Q: What does B2GP-PLYP-D3(BJ)//ωB97X-D3(BJ) give for the gas-phase dissociative ionization e⁻ + InCl(PH3) → InCl + PH3⁺ + 2 e⁻ (remark: not checked against measurements)?
A: The thermodynamic threshold (T = 0 K) is 9.91 eV.

Task: estimate the transition-state theory on HSE06-D3(BJ)//r²SCAN+rVV10 result for the ligand transfer F* + Zn(CH3)2 → CH3* + ZnF(CH3), which hands CH3 to a top Al atom (originally bonded to 3 O and 3 F) on fluorinated α-Al2O3(0001), with 15.3 F per nm² (1.37 nm² cell) (remark: r2SCAN+rVV10 missed its lab check on barriers; a surface atom is also pulled from its site; the products lie above the transition state).
Answer: log10 of the rate per empty site in s⁻¹ for gas-phase reactant at 1 Torr crossing the barrier at 150 °C -17.0, log10 of the rate per empty site in s⁻¹ for gas-phase reactant at 1 Torr crossing the barrier at 250 °C -13.3, log10 of the rate per empty site in s⁻¹ for gas-phase reactant at 1 Torr crossing the barrier at 350 °C -10.8, log10(k/s⁻¹) from the adsorbed state at 150 °C -10.0, log10(k/s⁻¹) from the adsorbed state at 250 °C -5.7 and log10(k/s⁻¹) from the adsorbed state at 350 °C -2.7

Task: estimate the B2GP-PLYP-D3(BJ)//ωB97X-D3(BJ) result for the gas-phase dissociation Mn(EtCp)2 → Mn(EtCp) + EtCp (remark: not checked against measurements; a ground state's spin is unsure).
Answer: BDE(0 K) 2.89 eV

Q: What does HSE06 on r²SCAN geometries give for a Zn atom (neighbours O at 1.92, 1.97, 2.03 and 2.03 Å; nearest metal Zn at 2.85 Å; 5.23 Å from the defect) at an O vacancy (charge +1; the missing O was bonded to 1 Ga and 3 Zn; nearest metals Ga at 2.0 Å, Zn at 2.2 Å, Zn at 2.3 Å, Zn at 2.7 Å and Zn at 3.3 Å) in gallium zinc oxide (amorphous, 1 Ga per 2 Zn) (remark: a learned potential made the glass; this form is never the stable one in HSE06)?
A: The s-channel spin population in the atom's projector augmented-wave sphere is 0.002 electrons, the p-electron spin moment of the atom within its PAW sphere is 0.001 electrons and the d component of the site-projected spin magnetisation (PAW sphere) is 0.000 electrons.

Task: estimate the harmonic transition-state theory on r²SCAN+rVV10//rev-vdW-DF2 result for the reaction Al(dmap)I* → Al(dmap)* + I* on Al/Ni-terminated NiAl(110) (dmap: 1-dimethylamino-2-propoxide) (remark: the same calculation in rev-vdW-DF2 missed its lab check on barriers).
Answer: log10 of the forward rate constant in s⁻¹ at 200 °C 9.1, log10 of the forward rate constant in s⁻¹ at 300 °C 9.8, log10 of the forward rate constant in s⁻¹ at 400 °C 10.2 and log10 of the backward rate constant in site⁻¹ s⁻¹ at 300 °C and unit coverages 10.2

Q: What does r²SCAN+rVV10 give for a C atom (bonded to 2 H, C and Si) of intact adsorbed Si(nPr)Cl3 on pristine Ru(0001) (surface coverage 0.99 nm⁻²) (remark: at best metastable, as a reacted form is lower)?
A: The C-H bond length (min) is 1.10 Å, the longest C-H bond distance is 1.11 Å, the bond length d(C-C) is 1.53 Å, the bond length d(C-Si) is 1.84 Å and the height h above the top non-H atom of the adsorbate-free slab is 3.4 Å.

Q: What does rev-vdW-DF2 give for the reaction CHCC* → CH* + C2* on Al-terminated Al3Ti(110) (remark: not checked against measurements)?
A: The ΔEr (each adsorbed species calculated separately) is 0.71 eV.

Q: What does DFT-r2SCAN give for K2Au3 (Immm) (r2SCAN structure, axes a < b < c)?
A: The ρλ along the a axis at constant λ is 21.6 ×10⁻¹⁶ Ω m², the ρ₀λ product along b (constant mean free path approximation) is 20.9 ×10⁻¹⁶ Ω m², the resistivity–mean free path product for transport along c, constant-λ approximation is 61.4 ×10⁻¹⁶ Ω m² and the constant-mean-free-path ρλ (harmonic mean over the three principal axes) is 27.2 ×10⁻¹⁶ Ω m².

Q: What does RPBE on rescaled r²SCAN geometries give for interstitial F in TaN (P-62m) (under 1 bar of F2, if no compound forms) (remark: not checked against measurements)?
A: The log₁₀ ceq (dissolved F atoms per host atom, T = 400 °C) is -2.7 and the log₁₀ ceq (dissolved F atoms per host atom, T = 800 °C) is -3.6.

Q: What does BEEF-vdW on rescaled rev-vdW-DF2 geometries give for Si-terminated C49-TiSi2(021) with one Ti atom 1.3 Å below the surface replaced by O (axes a < c < b, O relaxes off the site) (remark: the same calculation in rev-vdW-DF2 missed its lab check on pure metals; the real surface would probably be partly covered by its own adatoms)?
A: The formation energy of substitutional O on the Ti site relative to H2O(g) − H2(g) and Ti(s) is 1.87 eV and the solute segregation energy (zero at the corresponding site 4.5 Å deep, negative where this site is more stable) is -1.75 eV.

Task: estimate the PBEsol ΔSCF on r²SCAN+rVV10 geometries result for a Hf atom (in C9H24HfN3; bonded to 3 N, and to O of the surface) of the adsorbed product of the step O-H* + Hf(NEtMe)4 → O-Hf(NEtMe)3* + HNEtMe on Ge(100)-(2×1) with every dimer capped by one OH and one H, the OH groups aligned on one side of the row (surface coverage 0.78 nm⁻²) (remark: not checked against measurements; the product may have lower forms; less sure for a transition metal in a compound).
Answer: Hf 4f7/2 binding energy minus that of Hf coordinated to 4 N in gas-phase TEMAHf -0.21 eV

Q: What does harmonic transition-state theory on RPBE//rev-vdW-DF2 give for the reaction C2H2* → 2 CH* on Si-terminated NbSi2(10-12)?
A: The log10 of the forward rate constant in s⁻¹ at 200 °C is 4.0, the log10 of the forward rate constant in s⁻¹ at 300 °C is 5.6, the log10 of the forward rate constant in s⁻¹ at 400 °C is 6.8, the log10 of the backward rate constant in site⁻¹ s⁻¹ at 300 °C and unit coverages is 3.3 and the log10 of the probability of reaction per surface impingement from the gas at 300 °C is 0.0.

Task: estimate the rev-vdW-DF2 result for F atom adsorbed on the Rh(111) surface (remark: this method missed its lab check on binding energies).
Answer: G_ads (harmonic), 10 Pa, 200 °C -2.79 eV, G_ads (harmonic), 10 Pa, 300 °C -2.59 eV and G_ads (harmonic), 10 Pa, 400 °C -2.39 eV

Task: estimate the DFT-r2SCAN result for vacancy-mediated Zn diffusion in cubic titanium carbide (Fm-3m, No. 225) (substitutional on the C site, paired with V_C).
Answer: QTAIM (Bader) net atomic charge of Zn at the saddle point -0.34 e, transition-state zinc magnetic moment 0.0 μ_B, relaxation volume ΔV_rel at the transition state 16.3 Å³, shortest Zn–C separation in the transition-state geometry 2.08 Å and shortest Zn–Ti separation in the transition-state geometry 2.35 Å

Q: What does r²SCAN+rVV10 give for wurtzite Al0.75Sc0.25N co-doped with Si on 8.33% of cation sites and C on 8.33% of anion sites (zero stress, single Al32Sc12Si4C4N44 SQS, monodomain state)?
A: The clamped-ion e33 is -0.49 C m⁻², the ion-relaxation contribution to e33 is 2.91 C m⁻² and the clamped-ion elastic constant C33 is 395 GPa.

Task: estimate the a collision-limit estimate on ωB97M-V//PBE0-D3(BJ) result for the gas-phase reaction AlCl(NH2)2 → Al(NH2)2 + Cl (remark: not checked against measurements).
Answer: log₁₀ of the upper-bound high-pressure-limit rate coefficient in s⁻¹ at 200 °C -40.6, log₁₀ of the upper-bound high-pressure-limit rate coefficient in s⁻¹ at 300 °C -30.6 and log₁₀ of the upper-bound high-pressure-limit rate coefficient in s⁻¹ at 400 °C -23.5